Computed values

crystal & system & functional & remark & result \\
\hline
the aqueous cleavage of the Si-Si bond of Si(SiH3)2(OH)-SiH3 (a cluster model of silicon) by water (helped by H3PO4) & 3 further explicit waters, etchant at 1 mol/L, direct path with no adduct & PBE0-D3(BJ)/SMD//B3LYP-D4 & this method missed its lab check; a structure keeps a stray imaginary mode & relative Gibbs energy of the pre-reactive complex (25 °C, separated reactants as zero) 7.1 kJ mol⁻¹ \\
cleavage of the Si–C bond in SiF3-CH3, a molecular model of low-k organosilicate glass, by the HF2⁻ ion in water & 4 added explicit waters, c(etchant) = 1 mol/L, along the associative path & r2SCAN-D4/SMD//B3LYP-D4 & this method missed its lab check & relative Gibbs energy of the pre-reactive complex (25 °C, separated reactants as zero) 26.2 kJ mol⁻¹; ΔG of TS1 for Si-F bond formation at 25 °C with respect to the separate reactants 35.3 kJ mol⁻¹; Gibbs free energy of the first intermediate (adduct) relative to the separated reactants at 25 °C -1.0 kJ mol⁻¹; ΔG(separated reactants → TS2) for Si–F bond formation with transfer of H at 25 °C 23.4 kJ mol⁻¹; G(INT2, adduct) − G(separated reactants) at 25 °C 18.7 kJ mol⁻¹; Gibbs energy of the third transition state relative to the separated reactants (Si-C breaks and 3 H transfers, 25 °C) 93.3 kJ/mol \\
Ge–Si bond cleavage in Ge(SiH3)2(OH)-SiH3 (a cluster model of SiGe) by HF2⁻ in aqueous solution & 3 additional explicit water molecules, 1 M etchant, direct pathway without adduct formation & LC-ωPBE-D3(BJ)/SMD//B3LYP-D4 & this method missed its lab check & relative Gibbs energy of the pre-reactive complex (25 °C, separated reactants as zero) 22.6 kJ mol⁻¹; relative free energy of the product complex (PC) at 25 °C, with the sum of the isolated reactants set to zero 9.7 kJ mol⁻¹ \\
aqueous cleavage of the Sb-O bond of Sb(OH)2-OSb(OH)2 (a cluster model of the native oxide of a III-V compound of Sb) by HF & 3 added explicit waters, c(etchant) = 1 mol/L, along the associative path & LC-ωPBE-D3(BJ)/SMD//B3LYP-D4 & this method missed its lab check & relative Gibbs energy of the pre-reactive complex (25 °C, separated reactants as zero) 16.8 kJ mol⁻¹; Gibbs free energy of the first intermediate (adduct) relative to the separated reactants at 25 °C 29.5 kJ mol⁻¹; ΔG(TS2, 2 H transfers) vs. separated reactants at 25 °C 33.5 kJ mol⁻¹; G(INT2, adduct) − G(separated reactants) at 25 °C 2.4 kJ mol⁻¹; relative free energy of the product complex (PC) at 25 °C, with the sum of the isolated reactants set to zero 4.5 kJ mol⁻¹ \\
reaction Si(OH)3-OSn(OH)3 + H3PO4 (aqueous Si–O cleavage, Sn silicate cluster model) & 3 added explicit waters, c(etchant) = 1 mol/L, along the associative path & LC-ωPBE-D3(BJ)/SMD//B3LYP-D4 & this method missed its lab check; includes the metal's uptake of water; the metal may hold too few waters; forms with a further bridge, which can be much lower, were left out & relative Gibbs energy of the pre-reactive complex (25 °C, separated reactants as zero) -37.9 kJ mol⁻¹; ΔG of TS1 for Si-O bond formation at 25 °C with respect to the separate reactants -3.2 kJ mol⁻¹; Gibbs free energy of the first intermediate (adduct) relative to the separated reactants at 25 °C -11.0 kJ mol⁻¹; ΔG of TS2 vs. separated reactants (H transfer, 25 °C) -4.7 kJ mol⁻¹; G(INT2, adduct) − G(separated reactants) at 25 °C -6.5 kJ mol⁻¹; Gibbs free energy of the third intermediate (adduct) relative to the separated reactants at 25 °C 11.1 kJ mol⁻¹ \\
cleavage of the Mo–O bond by aqueous Cl⁻ in the MoO2(OH)-OMoO2OH cluster model of MoO3 & 3 additional explicit water molecules, 1 M etchant, pathway in which the metal first binds the incoming group & r2SCAN-D4/SMD//B3LYP-D4 & this method missed its lab check; includes the metal's uptake of water; the metal may hold too few waters; forms with a further bridge, which can be much lower, were left out & relative Gibbs energy of the pre-reactive complex (25 °C, separated reactants as zero) -35.2 kJ mol⁻¹; ΔG of TS1 for Mo-Cl bond formation at 25 °C with respect to the separate reactants -1.0 kJ mol⁻¹; free energy at 25 °C of the intermediate with the bond unbroken and a new non-aqua ligand on the metal centre, relative to the isolated reactants -14.5 kJ mol⁻¹; relative free energy of the product complex (PC) at 25 °C, with the sum of the isolated reactants set to zero -15.8 kJ mol⁻¹ \\
rupture of the Si–N linkage of Si(NHSiH3)2(NH2)–NHSiH3 (a molecular model of silicon nitride) by HF and H3O⁺ acting together in water & with 3 extra water molecules treated explicitly, 1 mol L⁻¹ preassembled etchant, via an associative pathway & ωB97M-V/C-PCM//B3LYP-D4 & this method missed its lab check & relative Gibbs energy of the pre-reactive complex (25 °C, separated reactants as zero) -39.1 kJ mol⁻¹; ΔG‡(TS1) relative to separated reactants (Si–F formation + 3 H transfers, 25 °C) -8.2 kJ mol⁻¹; Gibbs free energy of the first intermediate (adduct) relative to the separated reactants at 25 °C -51.9 kJ mol⁻¹; G(INT2, adduct) − G(separated reactants) at 25 °C -87.1 kJ mol⁻¹; ΔG(TS3, Si–N cleavage) vs. separated reactants at 25 °C -56.0 kJ mol⁻¹; relative free energy of the product complex (PC) at 25 °C, with the sum of the isolated reactants set to zero -109.3 kJ mol⁻¹ \\
oxidation of the Si-Si linkage in SiH2(SiH3)-SiH3 (a molecular model of silicon) in aqueous media with H2SO5 as the oxidant & 3 additional explicit water molecules, 1 M preassociated etchant, single-step oxidation & LC-ωPBE-D3(BJ)/SMD//B3LYP-D4 & this method missed its lab check & relative Gibbs energy of the pre-reactive complex (25 °C, separated reactants as zero) 31.1 kJ mol⁻¹; Gibbs energy of the transition state relative to the separated reactants (2 Si-O bonds form, Si-Si breaks, O-O breaks and 2 H transfers, 25 °C) 154.3 kJ/mol; relative free energy of the product complex (PC) at 25 °C, with the sum of the isolated reactants set to zero -467.6 kJ mol⁻¹ \\
cleavage of the Si–O bond in Si(OSiH3)2(CH3)-OSiH3, a molecular model of low-k organosilicate glass, by the NH2O⁻ ion in water & 3 added explicit waters, c(etchant) = 1 mol/L, along the associative path & r2SCAN-D4/SMD//B3LYP-D4 & this method missed its lab check & relative Gibbs energy of the pre-reactive complex (25 °C, separated reactants as zero) 32.4 kJ mol⁻¹; ΔG of TS1 for Si-O bond formation at 25 °C with respect to the separate reactants 39.6 kJ mol⁻¹; free energy ΔG of the reaction intermediate referenced to infinitely separated reactants (adduct, 25 °C) 10.1 kJ mol⁻¹; ΔG of TS2 vs. separated reactants (Si–O cleavage, 25 °C) 47.8 kJ mol⁻¹; relative free energy of the product complex (PC) at 25 °C, with the sum of the isolated reactants set to zero 11.5 kJ mol⁻¹ \\
Sc–O hydrolysis (cluster: Sc(OH)F(H2O)-OSc(OH)2(H2O), model for: Sc2O3, reagent and solvent: water) & hydrolysis in pure water, 3 additional explicit water molecules & ωB97M-V/C-PCM//B3LYP-D4 & this method missed its lab check; includes the metal's uptake of water; the metal may hold too few waters; forms with a further bridge, which can be much lower, were left out & relative Gibbs energy of the pre-reactive complex (25 °C, separated reactants as zero) -73.9 kJ mol⁻¹; activation free energy ΔG‡ for breaking the Sc-O bond at 25 °C (referenced to infinitely separated reactants) -19.0 kJ mol⁻¹; relative free energy of the product complex (PC) at 25 °C, with the sum of the isolated reactants set to zero -56.7 kJ mol⁻¹ \\
oxidation of the Si–H bond in the SiGe cluster model SiH2(GeH3)–H by H2O2 in aqueous solution & extra explicit H2O: 3, etchant: 1 mol/L, reaction type: multistep oxidation & r2SCAN-D4/SMD//B3LYP-D4 & this method missed its lab check & relative Gibbs energy of the pre-reactive complex (25 °C, separated reactants as zero) 28.6 kJ mol⁻¹; free energy ΔG of the reaction intermediate referenced to infinitely separated reactants (adduct, 25 °C) 85.0 kJ mol⁻¹; Gibbs free energy of TS2 (H–O bond formation, Si–H and O–O bond cleavage) relative to the separated reactants at 25 °C 94.3 kJ mol⁻¹; relative free energy of the product complex (PC) at 25 °C, with the sum of the isolated reactants set to zero -392.8 kJ mol⁻¹ \\
HF-induced Si–C bond rupture in Si(OH)3-CH2SiH3 (a molecular model of SiC or SiCO) in aqueous media & extra explicit H2O: 3, etchant: 1 mol/L, mechanism: dissociative & DLPNO-CCSD(T)/CBS//B3LYP-D4 plus ωB97M-V/SMD solvation & this method missed its lab check & relative Gibbs energy of the pre-reactive complex (25 °C, separated reactants as zero) 19.6 kJ mol⁻¹; TS1 Gibbs energy minus the sum of the isolated reactant Gibbs energies (H transfer, T = 25 °C) 165.4 kJ mol⁻¹; free energy of INT1 (bond still intact) relative to isolated reactants at 25 °C 166.7 kJ mol⁻¹; free-energy change at 25 °C from the separated reactants to the second intermediate (in which the bond is broken and the site left vacant) 124.8 kJ mol⁻¹; relative free energy of the product complex (PC) at 25 °C, with the sum of the isolated reactants set to zero -85.0 kJ mol⁻¹ \\
aqueous cleavage of the Al-N bond of Al(OH)2(H2O)-NHAl(OH)2(H2O) (a cluster model of AlN) by NH2OH (by its O) & 3 additional explicit water molecules, 1 M etchant, pathway in which the metal first binds the incoming group & r2SCAN-D4/SMD//B3LYP-D4 & this method missed its lab check; includes the metal's uptake of water; the metal may hold too few waters; forms with a further bridge, which can be much lower, were left out & relative Gibbs energy of the pre-reactive complex (25 °C, separated reactants as zero) -26.7 kJ mol⁻¹; free energy of TS1 (Al–O formation with H transfer) relative to the isolated reactants at 25 °C 10.3 kJ mol⁻¹; free energy at 25 °C of the intermediate with the bond unbroken and a new non-aqua ligand on the metal centre, relative to the isolated reactants -18.7 kJ mol⁻¹; ΔG of TS2 vs. separated reactants (Al–N cleavage, 25 °C) 30.0 kJ mol⁻¹; relative free energy of the product complex (PC) at 25 °C, with the sum of the isolated reactants set to zero -61.1 kJ mol⁻¹ \\
Ge–Si bond cleavage in GeH2(OH)-SiH3 (a cluster model of SiGe) by HF2⁻ in aqueous solution & 3 additional explicit water molecules, 1 M etchant, direct pathway without adduct formation & PBE0-D3(BJ)/SMD//B3LYP-D4 & this method missed its lab check & relative Gibbs energy of the pre-reactive complex (25 °C, separated reactants as zero) 21.6 kJ mol⁻¹; Gibbs energy at 25 °C of transition state 1 (Ge–F formation with Ge–Si scission) with respect to the infinitely separated reactants 143.1 kJ mol⁻¹; free energy at 25 °C of the bond-cleaved intermediate with a new group on the centre, relative to the isolated reactants 137.7 kJ mol⁻¹; ΔG(TS2, 2 H transfers) vs. separated reactants at 25 °C 138.8 kJ mol⁻¹; relative free energy of the product complex (PC) at 25 °C, with the sum of the isolated reactants set to zero 8.7 kJ mol⁻¹ \\
H3PO4 attack on a Si(OH)3-OSiH3 cluster representing SiO2 with Si–O bond rupture in aqueous medium & 3 added explicit waters, c(etchant) = 1 mol/L, along the associative path & DLPNO-CCSD(T)/CBS//B3LYP-D4 plus ωB97M-V/SMD solvation & this method missed its lab check & relative Gibbs energy of the pre-reactive complex (25 °C, separated reactants as zero) 34.7 kJ mol⁻¹; ΔG of TS1 for Si-O bond formation at 25 °C with respect to the separate reactants 56.8 kJ mol⁻¹; Gibbs free energy of the first intermediate (adduct) relative to the separated reactants at 25 °C 54.5 kJ mol⁻¹; G(INT2, adduct) − G(separated reactants) at 25 °C 77.1 kJ mol⁻¹; relative free energy of the product complex (PC) at 25 °C, with the sum of the isolated reactants set to zero 37.8 kJ mol⁻¹ \\
scission of the Si-N bond of SiF3-N(SiH3)2 (a Si3N4 model cluster) by OH⁻ in aqueous solution & 3 added explicit waters, c(etchant) = 1 mol/L, along the associative path & ωB97M-V/SMD//B3LYP-D4 & this method missed its lab check & relative Gibbs energy of the pre-reactive complex (25 °C, separated reactants as zero) 33.8 kJ mol⁻¹; Gibbs free energy of the first intermediate (adduct) relative to the separated reactants at 25 °C -81.8 kJ mol⁻¹; relative free energy of TS2 at 25 °C (Si-O bond formation, separated reactants taken as zero) -40.2 kJ mol⁻¹; G(INT2, adduct) − G(separated reactants) at 25 °C -44.5 kJ mol⁻¹; free energy of TS3 with respect to the isolated reactants at 25 °C for Si–N bond cleavage with 2 hydrogen transfers 3.5 kJ mol⁻¹; relative free energy of the product complex (PC) at 25 °C, with the sum of the isolated reactants set to zero -100.1 kJ mol⁻¹ \\
cleavage of the V–O bond by aqueous F⁻ in the VO(OH)2-OVO(OH)2 cluster model of V2O5 & 3 additional explicit water molecules, 1 M etchant, pathway in which the metal first binds the incoming group & ωB97M-V/C-PCM//B3LYP-D4 & this method missed its lab check; includes the metal's uptake of water; the metal may hold too few waters; forms with a further bridge, which can be much lower, were left out & relative Gibbs energy of the pre-reactive complex (25 °C, separated reactants as zero) 0.7 kJ mol⁻¹; free energy of TS1 (V–F formation with H transfer) relative to the isolated reactants at 25 °C 25.8 kJ mol⁻¹; ΔG of the first intermediate (bond unbroken, new non-aqua ligand on the metal) vs. separated reactants at 25 °C -14.5 kJ mol⁻¹; G(INT2) − G(separated reactants) at 25 °C (bond intact, new non-aqua ligand on the metal) -0.7 kJ mol⁻¹; ΔG(TS3, V–O cleavage) vs. separated reactants at 25 °C 18.0 kJ mol⁻¹; relative free energy of the product complex (PC) at 25 °C, with the sum of the isolated reactants set to zero 6.7 kJ mol⁻¹ \\
NH3-assisted hydrolysis of the Zr–O bond in the ZrO2 cluster model Zr(OH)3-OZr(OH)3 in aqueous solution & hydrolysis reaction, 3 additional explicit waters, etchant concentration 1 mol/L & LC-ωPBE-D3(BJ)/SMD//B3LYP-D4 & this method missed its lab check; includes the metal's uptake of water; the metal may hold too few waters; forms with a further bridge, which can be much lower, were left out & relative Gibbs energy of the pre-reactive complex (25 °C, separated reactants as zero) -63.4 kJ mol⁻¹; relative free energy of the product complex (PC) at 25 °C, with the sum of the isolated reactants set to zero -16.1 kJ mol⁻¹ \\
the aqueous cleavage of the Si-O bond of SiH3-OH by HF & 3 further explicit waters, etchant at 1 mol/L, associative path & LC-ωPBE-D3(BJ)/SMD//B3LYP-D4 & this method missed its lab check & relative Gibbs energy of the pre-reactive complex (25 °C, separated reactants as zero) 16.9 kJ mol⁻¹; Gibbs free energy of the first intermediate (adduct) relative to the separated reactants at 25 °C 53.0 kJ mol⁻¹; G(INT2, adduct) − G(separated reactants) at 25 °C 12.3 kJ mol⁻¹; relative free energy of the product complex (PC) at 25 °C, with the sum of the isolated reactants set to zero 10.9 kJ mol⁻¹ \\
cleavage of the Si–O bond by aqueous F⁻ in the Si(OH)3-OSi(OH)3 cluster model of SiO2 & 2 added explicit waters, c(etchant) = 1 mol/L, along the associative path & ωB97M-V/SMD//B3LYP-D4 & this method missed its lab check & relative Gibbs energy of the pre-reactive complex (25 °C, separated reactants as zero) -20.3 kJ mol⁻¹; ΔG of TS1 for Si-F bond formation at 25 °C with respect to the separate reactants 12.2 kJ mol⁻¹; free energy ΔG of the reaction intermediate referenced to infinitely separated reactants (adduct, 25 °C) -6.8 kJ mol⁻¹; ΔG of TS2 vs. separated reactants (Si–O cleavage, 25 °C) 35.2 kJ mol⁻¹; relative free energy of the product complex (PC) at 25 °C, with the sum of the isolated reactants set to zero 11.4 kJ mol⁻¹ \\
acid attack by aqueous H3O⁺ that hydrolyzes the Si-N bond of the Si oxynitride model cluster Si(OSiH3)2(NH2)-NHSiH3 & 3 added explicit waters, c(etchant) = 1 mol/L, along the associative path & LC-ωPBE-D3(BJ)/SMD//B3LYP-D4 & this method missed its lab check & relative Gibbs energy of the pre-reactive complex (25 °C, separated reactants as zero) 0.0 kJ mol⁻¹; ΔG of TS1 for Si-O bond formation at 25 °C with respect to the separate reactants 26.1 kJ mol⁻¹; Gibbs free energy of the first intermediate (adduct) relative to the separated reactants at 25 °C -0.6 kJ mol⁻¹; G(INT2, adduct) − G(separated reactants) at 25 °C 12.7 kJ mol⁻¹; Gibbs energy ΔG of transition state 3 (hydrogen transfer step) with respect to infinitely separated reactants at 25 °C 11.5 kJ mol⁻¹; Gibbs free energy of the third intermediate (adduct) relative to the separated reactants at 25 °C -28.3 kJ mol⁻¹ \\
Si-Si scission by HF(aq) (Si model cluster: Si(SiH3)F2-SiH3) & 1 further explicit water, etchant at 1 mol/L, direct path with no adduct & r2SCAN-D4/SMD//B3LYP-D4 & this method missed its lab check & relative Gibbs energy of the pre-reactive complex (25 °C, separated reactants as zero) 19.8 kJ mol⁻¹; free-energy barrier from the separated reactants for Si–F bond formation and Si–Si bond cleavage with 2 hydrogen transfers at 25 °C 106.3 kJ mol⁻¹; relative free energy of the product complex (PC) at 25 °C, with the sum of the isolated reactants set to zero -97.5 kJ mol⁻¹ \\
Al–Sb bond cleavage in Al(OH)2(H2O)-SbH2 (a cluster model of AlSb) by OH⁻ in aqueous solution & hydrolysis reaction, 3 additional explicit waters, etchant concentration 1 mol/L & LC-ωPBE-D3(BJ)/SMD//B3LYP-D4 & this method missed its lab check; includes the metal's uptake of water; the metal may hold too few waters & relative Gibbs energy of the pre-reactive complex (25 °C, separated reactants as zero) -57.4 kJ mol⁻¹; Gibbs energy of the first transition state relative to the separated reactants (Al-Sb breaks, 25 °C) -47.4 kJ/mol; Gibbs energy of the intermediate relative to the separated reactants (with the bond broken and no new group other than water on the metal, 25 °C) -60.1 kJ/mol; ΔG of TS2 vs. separated reactants (H transfer, 25 °C) -51.9 kJ mol⁻¹; relative free energy of the product complex (PC) at 25 °C, with the sum of the isolated reactants set to zero -124.9 kJ mol⁻¹ \\
HF attack on a Ga(OH)2(H2O)-PH2 cluster representing GaP with Ga–P bond rupture in aqueous medium & 3 additional explicit water molecules, 1 M etchant, pathway in which the metal first binds the incoming group & DLPNO-CCSD(T)/CBS//B3LYP-D4 plus ωB97M-V/SMD solvation & this method missed its lab check; includes the metal's uptake of water; the metal may hold too few waters & relative Gibbs energy of the pre-reactive complex (25 °C, separated reactants as zero) -2.6 kJ mol⁻¹; Gibbs energy of the first transition state relative to the separated reactants (Ga-F forms, Ga-O breaks and 3 H transfers, 25 °C) 33.2 kJ/mol; ΔG of the first intermediate (bond unbroken, new non-aqua ligand on the metal) vs. separated reactants at 25 °C -26.5 kJ mol⁻¹; ΔG of TS2 vs. separated reactants (H transfer, 25 °C) 50.8 kJ mol⁻¹; G(INT2) − G(separated reactants) at 25 °C (bond intact, new non-aqua ligand on the metal) -5.2 kJ mol⁻¹; relative free energy of the product complex (PC) at 25 °C, with the sum of the isolated reactants set to zero -26.6 kJ mol⁻¹ \\